Simulation summary

We ran r²SCAN on HSE06 geometries on scandium at the gallium position adjacent to the nitrogen self-interstitial in GaN (gallium nitride) (charge 0, spin 1/2, about C1 symmetry, nucleus: Ga with 4 N at 1.84 to 1.93 Å, 1.84 Å from the atom with the most spin) (remark: the isotropic part lacks core polarization; in a test radical the isotropic part was over 25% off the all-electron value) and found that its gallium-69 contact hyperfine constant is -71.0 MHz and its ⁶⁹Ga anisotropic hyperfine parameter b (A∥ = a + 2b) is 1.86 MHz.